{"compound": "TaNi4", "space_group": "R-3m, No. 166", "method": "PBEsol+DMFT", "maximum long-time d-shell magnetic moment in the paramagnetic phase [Bohr magnetons]": 0.366, "highest instantaneous on-site magnetic moment of the d electrons [Bohr magnetons]": 1.057, "quasiparticle mass renormalization": 2.201}
{"compound": "Ni3Ag7", "space_group": "C2/m, No. 12", "method": "PBEsol+DMFT", "maximum long-time d-shell magnetic moment in the paramagnetic phase [Bohr magnetons]": 0.476, "highest instantaneous on-site magnetic moment of the d electrons [Bohr magnetons]": 0.999, "quasiparticle mass renormalization": 2.420}
{"compound": "AuCuFe2O4", "space_group": "P-6m2, No. 187", "system": "lattice parameters set to AgCuFe2O4 values", "method": "PBEsol+DMFT", "remark": "doubtful: a control may not isolate what it is meant to, or may not be quite as described", "maximum long-time d-shell magnetic moment in the paramagnetic phase [Bohr magnetons]": 4.704, "highest instantaneous on-site magnetic moment of the d electrons [Bohr magnetons]": 4.732}
{"compound": "Mg2PdO3", "space_group": "Immm, No. 71", "method": "PBEsol+DMFT", "maximum long-time d-shell magnetic moment in the paramagnetic phase [Bohr magnetons]": 1.621, "highest instantaneous on-site magnetic moment of the d electrons [Bohr magnetons]": 1.712}
{"compound": "MgMnRu2", "space_group": "R-3m, No. 166", "system": "(0001) plane strained biaxially by +3%, remaining dimensions unchanged", "method": "PBEsol+DMFT", "maximum long-time d-shell magnetic moment in the paramagnetic phase [Bohr magnetons]": 2.962, "highest instantaneous on-site magnetic moment of the d electrons [Bohr magnetons]": 3.284}
{"compound": "Pt3Ni5", "space_group": "I-4m2", "method": "PBEsol+DMFT", "maximum long-time d-shell magnetic moment in the paramagnetic phase [Bohr magnetons]": 0.312, "highest instantaneous on-site magnetic moment of the d electrons [Bohr magnetons]": 1.056, "quasiparticle mass renormalization": 1.836}
{"compound": "CoNi2Rh3Al6", "space_group": "Pm, No. 6", "method": "PBEsol+DMFT", "maximum long-time d-shell magnetic moment in the paramagnetic phase [Bohr magnetons]": 0.299, "highest instantaneous on-site magnetic moment of the d electrons [Bohr magnetons]": 1.354, "quasiparticle mass renormalization": 1.272}
{"compound": "Fe3Ir8", "space_group": "C2/m, No. 12", "system": "shear strain of +2.25% between the [001] and [010] directions", "method": "PBEsol+DMFT", "maximum long-time d-shell magnetic moment in the paramagnetic phase [Bohr magnetons]": 1.166, "highest instantaneous on-site magnetic moment of the d electrons [Bohr magnetons]": 2.143, "quasiparticle mass renormalization": 1.800}